Simulation summary

hafnium oxide (010) (Pbca) deposited on indium borate (10-11) (R-3c) by r²SCAN+rVV10 -> work of separation 2.04 J/m², shortest distance across 2.01 Å, interface dipole 0.45 eV